chlorinated m-HfO₂(1̄11) with 9.2 Cl/nm², reaction Hf* + Cl* + Hhfac(g) → Hf(hfac)* + HCl(g) at a top Hf atom (originally bonded to 4 O and 3 Cl), 1.31 nm^2 surface supercell | ωB97M-V//r²SCAN+rVV10 (remark: not checked against measurements; includes the strain of a crowded layer; may include a rearrangement of the surface) | reaction energy for uptake of the ligand -0.85 eV
amorphous Al2O3 with 7.2 OH per nm², reaction O-H* + Hf(NMe2)4 → O-Hf(NMe2)3* + HNMe2 (Hf(NMe2)4 = tetrakis(dimethylamido)hafnium) at a full inhibitor layer of (dimethylamino)trimethylsilane (bound by SiMe3(NMe2) + H* → SiC3H9* + C2H7N; 2.7 per nm²), less one molecule per cell,, 1.11 nm² cell | ωB97M-V//r²SCAN+rVV10 (remark: not checked against measurements; one patch of a glass that a learned potential made; the slab has a lower form) | TS energy relative to separated reactants -0.91 eV | activation energy from the adsorbed state 0.27 eV | final-state energy with products adsorbed, relative to reactants at infinite separation -1.73 eV | reaction energy from the separated reactants to the separated products -1.56 eV
vanadium disilicide (P6₂22), Va_Si | r2SCAN meta-GGA (remark: not checked against measurements) | ΔV_m (c axis) 1.6 Å³ | effective attempt frequency from the Vineyard formula, c direction 7.2 THz | absolute value of the imaginary vibrational frequency at the transition state for the jump along the c axis 4.7 THz
bare TiN(100) surface, bis(ethylcyclopentadienyl)ruthenium adsorbed on a full inhibitor layer of 1,2,4-triazole (bound by triazole → C2H2N3* + ½ H2; 5.6 per nm²), less one molecule per cell,, at a gas pressure of 10 Pa, in a 1.78 nm² simulation cell | transition-state theory on optB88-vdW//r²SCAN+rVV10 (remark: not checked against measurements; with estimated vibrations) | common logarithm of the fraction of sites occupied by the intact molecule at equilibrium at 250 °C, disregarding reactions -4.0
α-cristobalite SiO₂(101) terminated by 4.9 non-geminal single silanol groups per nm², reaction O-Mo(NMe2)3* + H2O → O-Mo(NMe2)2(OH)* + HNMe2 (co-reactant's ligand exchange; following O-H* + Mo(NMe2)4 → O-Mo(NMe2)3* + HNMe2; the grafted Mo is bonded to one O of the surface), periodic surface cell, 1.63 nm² | ωB97M-V//r²SCAN+rVV10 (remark: r2SCAN+rVV10 missed its lab check on barriers; a lower path may exist; a structure isn't fully relaxed) | ΔE‡_rev (adsorbed products) 0.44 eV | E_a,overall incl. desorption (largest energy increase from any state to a later one) 0.95 eV
glassy phosphosilicate network of composition Si₃₂P₄O₇₄ with 0.125 P atoms per Si, reaction P=O + HF → P(F)-OH of one molecule with one P=O bond, at one 1.46 Å P=O bond of the attacked PO4 unit, selected for low transition-state energy, the doubly bonded O bound to 1 P | r²SCAN on r²SCAN+rVV10 geometries (remark: the same calculation in r2SCAN+rVV10 missed its lab check on reaction energies; the glass is a bond-switching model) | Δ_rE relative to the infinitely separated molecule and glass, negative if exoergic -0.03 eV
an isolated pair of neutral Si and Ir atoms, lowest electronic state found, the interaction energy over the bare nuclei's repulsion | scalar-relativistic r²SCAN (remark: not checked against measurements; lacks spin-orbit coupling, which matters here) | interatomic screening function at 1.5 Å separation 0.000591 | interatomic screening function at 1.6 Å separation 0.000144 | interatomic screening function at 1.8 Å separation -0.000415 | interatomic screening function at 2 Å separation -0.000665
amorphous In-Ga-Zn oxide (In:Ga:Zn = 1:1:2), In atom (bonded to 5 O and 1 H; to 5 O without the defect; 1.87 Å from the defect) at interstitial H (charge -1; as H on metal; nearest metals In at 1.8 Å, In at 1.9 Å, Zn at 2.2 Å, Zn at 2.9 Å and Zn at 3.2 Å) | LAK on r²SCAN geometries (remark: such values missed their lab check, which had only other elements; a learned potential made the glass; usually not the lowest form at this charge; includes a lasting rearrangement of the glass) | ¹¹⁵In nuclear quadrupole coupling constant (C_Q) -121 MHz
Al/Ir-terminated IrAl(110) with adsorbed Al(CH₂CHCH₂)(C₂H₅)₂ | detailed balance with unit sticking on RPBE//rev-vdW-DF2 (remark: the same calculation in rev-vdW-DF2 missed its lab check on binding energies) | log10 of the desorption rate constant in s⁻¹ at 200 °C 8.8 | log10 of the desorption rate constant in s⁻¹ at 300 °C 10.8 | log10 of the desorption rate constant in s⁻¹ at 400 °C 12.2
an isolated pair of neutral Rb and Au atoms, lowest electronic state found, classical scattering by the repulsive part of the potential, by centre-of-mass energy | scalar-relativistic PBE0 (remark: not checked against measurements) | transport cross-section σ_tr at E = 100 eV 5.16 Å² | transport cross-section σ_tr at E = 300 eV 3.36 Å² | transport cross-section σ_tr at E = 1000 eV 1.94 Å² | transport cross-section σ_tr at E = 3000 eV 1.06 Å²
CHF3 adsorbed on W(110), with half a layer of O in threefold hollows (2×1), coverage 0.88 per nm², intact | r²SCAN+rVV10 | shortest non-bonded adsorbate F to surface W distance 3.23 Å | maximum change in C–F bond length upon adsorption 0.010 Å | maximum change in C–H bond length upon adsorption -0.001 Å
amorphous indium-gallium oxide (1:1 In:Ga), O atom (bonded to 2 In and 1 Ga; 2.99 Å from the defect) at interstitial H (charge -1; as H on metal; nearest metals Ga at 1.7 Å, In at 2.0 Å, In at 2.7 Å, Ga at 3.0 Å and In at 3.6 Å) | HSE06 on r²SCAN geometries (remark: such values missed their lab check; a learned potential made the glass; usually not the lowest form at this charge; the sign means little, as η is near 1) | ¹⁷O C_Q -5.07 MHz
Li₂PdAl (F4̄3m), single-crystalline, (111) top surface, in-plane current with I ⟂ [101̄], specularity parameter p = 0 at all surfaces | r²SCAN + a Boltzmann size-effect model (remark: not checked against measurements; its bulk resistivity comes from a calculation that missed its lab check) | resistivity of a 5 nm wide square wire at 295 K 22.9 μΩ-cm | resistivity of a 10 nm wide square wire at 295 K 15.1 μΩ-cm | resistivity of a 20 nm wide square wire at 295 K 11.1 μΩ-cm
gaseous InF2(NH2), name: amidodifluoroindium | binary-encounter-Bethe (BEB) theory on Hartree-Fock orbitals with an ωB97M-V threshold (remark: not checked against measurements) | σ_ion (total, electron impact, 12 eV) 0.115 Å² | σ_ion (total, electron impact, 15 eV) 0.414 Å² | σ_ion (total, electron impact, 20 eV) 1.58 Å² | σ_ion (total, electron impact, 30 eV) 3.79 Å² | σ_ion (total, electron impact, 50 eV) 6.34 Å² | σ_ion (total, electron impact, 70 eV) 7.36 Å²
low-density amorphous structure of InGaZnO₄ at 5.24 grams per cubic centimetre, In atom (bonded to 6 O at 2.08 to 2.63 Å), defect-free, melt-quenched sample 1 | HSE06 on r²SCAN geometries (remark: such values missed their lab check, which had only other elements; a learned potential made the glass; the sign means little, as η is near 1) | ¹¹⁵In nuclear quadrupole coupling constant (C_Q) 219 MHz
surface Si vacancy on Si-terminated TiSi₂(111) (C54 structure), ideal cut, with a the shortest axis and c the longest | r2SCAN meta-GGA (remark: not checked against measurements; another, rearranged cut of this plane is lower; the path runs obliquely to this direction) | harmonic TST attempt frequency for the hop across [1̄10] 14 THz | modulus of the imaginary normal-mode frequency at the saddle-point configuration, across [1̄10] 2.1 THz
SrCu₂Ge₂ (I4/mmm), r2SCAN-relaxed structure | LAK | areal ballistic conductance for transport normal to the (001) plane 0.649 ×10¹⁵ S/m² | areal ballistic conductance for transport normal to the (100) plane 0.538 ×10¹⁵ S/m² | areal ballistic conductance for transport normal to the (110) plane 0.529 ×10¹⁵ S/m² | areal ballistic conductance for transport normal to the (101) plane 0.559 ×10¹⁵ S/m² | areal ballistic conductance for transport normal to the (111) plane 0.540 ×10¹⁵ S/m²
wurtzite zinc monoxide, Va_Zn-In_Zn complex, charge +1, spin 1, about Cs symmetry, nucleus: Zn with 4 O at 1.94 to 2.00 Å, 2.0 Å from the atom with the most spin, mean of 2 alike, the lower in isotropic coupling's size of 2 such | DD-PBE0 on HSE06 geometries (remark: the isotropic part lacks core polarization) | a_iso(⁶⁷Zn) -9.38 MHz | Zn-67 anisotropic HFCC A_dip (A∥ = A_iso + 2A_dip) -0.91 MHz
amorphous oxide with a metal composition of In:Ga:Zn = 4:2:3, O atom (bonded to 2 In and 1 Zn; 2.62 Å from the defect) at an O vacancy holding two H (charge 0; as two H on metals; the missing O was bonded to 4 In; nearest metals In at 2.1 Å, In at 2.2 Å, In at 2.6 Å, In at 2.6 Å and In at 3.3 Å) | LAK on r²SCAN geometries (remark: such values missed their lab check; a learned potential made the glass) | ¹⁷O C_Q 4.21 MHz
Ru(chd)(CO)3 adsorbed on Ru(0001) precovered with 7.5 CO per nm², 1.59 nm² cell, chd: 1,3-cyclohexadiene | rev-vdW-DF2 | minimum Ru-Ru bond length between adsorbate and surface 2.77 Å | minimum adsorbate–surface C–Ru distance 2.17 Å | minimum adsorbate–surface O–Ru distance 2.14 Å | largest Ru-C bond length inside the adsorbate 2.28 Å | longest C-C bond length in the adsorbate 1.54 Å | largest C-O bond length inside the adsorbate 1.25 Å
Mg impurity at the fcc Cu Σ9[11̄0](111)/(1̄1̄5) asymmetric tilt grain boundary, 1 solute atom per 1.00 nm² | DFT (PBEsol) (remark: only its sign in r2SCAN was checked against measurements) | solute-induced change in the work of separation per solute atom in the Rice-Wang model, solute staying where cleavage leaves it (negative = embrittling) -0.15 eV
gaseous BHCl⁻, anion of: chlorohydridoboron | ωB97M-V//ωB97X-D3(BJ) | spin multiplicity of the ground state 1
isolated neutral Cl–Mo diatomic system, lowest state found, referenced to the free atoms | scalar-relativistic ωB97M-V (remark: not checked against measurements) | pair potential V(r) at r = 1.2 Å 47.59 eV | pair potential V(r) at r = 1.3 Å 30.06 eV | pair potential V(r) at r = 1.4 Å 18.65 eV | pair potential V(r) at r = 1.5 Å 10.91 eV | pair potential V(r) at r = 1.6 Å 5.742 eV | pair potential V(r) at r = 1.8 Å -0.337 eV
wurtzite-type AlN with gadolinium substituted on 33.3% of the cation sites, (0001) film, +3% biaxial strain, one Al₃₂Gd₁₆N₄₈ SQS | r²SCAN+rVV10 | theoretical density 5.350 g/cm3 | ω_eff,⊥ of the polar phonons (⊥ c) 484 cm^-1 | effective polar phonon frequency along the c axis 411 cm^-1
gaseous CrI, name: chromium monoiodide | ωB97M-V//ωB97X-D3(BJ) | I 5p contribution to the hole orbital after ionisation without geometry relaxation 62 % | Cr 3d contribution to the hole orbital after ionisation without geometry relaxation 36 % | root-mean-square radius of the orbital emptied on vertical ionisation 1.8 Å
Ga₂S₃ monolayer in the α-In₂Se₃ structural family, with -1% biaxial strain applied, after relaxing an initially polar structure, 4-fold metal sites below 6-fold metal sites | PBEsol with spin-orbit coupling (remark: not checked against measurements) | valence-band maximum (VBM) aligned to the vacuum above the slab (at a fraction 0.27 of the Γ→M line) -6.710 eV | M-valley conduction band edge E_c relative to the vacuum level on the upper side -4.992 eV
outward hopping of Cl at the Al termination of RuAl(100), 1.4 × 10¹⁴ Cl atoms/cm², migration from the most favorable site 2.15–4.3 Å deep to the most favorable one no deeper than 2.15 Å | BEEF-vdW + harmonic transition-state theory on rescaled rev-vdW-DF2 geometries and vibrations (remark: not checked against measurements; the saddle leads to a state with a displaced host atom) | log10 k (k in s⁻¹) at 200 °C 5.7 | log10 k (k in s⁻¹) at 300 °C 7.0 | log10 k (k in s⁻¹) at 400 °C 7.9
[Au(NH₃)(OH)(H₂O)₂]²⁺(aq), square planar, S = 0 | ωB97M-V/SMD//B3LYP-D4 with no outer waters | Wiberg bond index (WBI) for Au–N(ammonia) 0.53 | Au–hydroxido Wiberg BO 0.62 | min. Au–O(aqua) Wiberg bond order (WBO) 0.28 | max Wiberg BO for Au–aqua bonds 0.30
gas-phase dissociative ionization e⁻ + Zr(MeCp)Me → Zr(MeCp) + CH3⁺ + 2 e⁻ | r²SCAN-D4//ωB97X-D3(BJ) (remark: not checked against measurements; a ground state's spin is unsure) | thermodynamic energy threshold E_thr at 0 K 13.01 eV
Ga vacancy with extra H near the interface of a-Al₂O₃ deposited on a-InGaZnO₄, within non-crystalline InGaZnO₄, 2.2 Å from interface no. 1 | HSE06 hybrid DFT (remark: one site in one model; a metastable level; the passivant doesn't stay bonded at the defect; includes a wider rearrangement of the stack; its depth differs with its charge; this method missed its lab check) | (+1/0) charge transition level above the VBM of amorphous InGaZnO₄ 1.47 eV
Cu substituting for Al at the Σ3 (112)[1-10] symmetric tilt grain boundary in L12 Al3Sc, 0.61 solute atoms/nm² | PBEsol + Landauer transport (remark: the same calculation in r2SCAN missed its lab check on pure metals' clean boundaries; the solute hardly binds there; the solute's site lies off the boundary plane; may not be converged) | solute-induced increase in specific grain boundary resistance 0.1 fΩ m² | RA product 1.83 fΩ m² | mean reflection coefficient for electrons 50.8 % | Landauer conductance per unit cross-sectional area 0.2775 ×10¹⁵ S/m²
(111)-oriented polar orthorhombic HfO₂ (space group Pca2_1) between short-circuited nitrogen-terminated MoN(0001) electrodes, 6 cation planes thick, NiAs-type MoN strained to fit the film, abrupt single-domain model, polarization counted from cubic fluorite, at the interface that the polarization points away from | r²SCAN+rVV10 (remark: not checked against measurements; the electrode is strained by up to 5.9%; an electrode reconstructed) | areal density of Hf(film)–Mo(electrode) contacts 6.7 per nm² | length of the shortest contact between hafnium in the film and molybdenum in the electrode 3.62 Å | average Hf(film)–Mo(electrode) contact distance 3.79 Å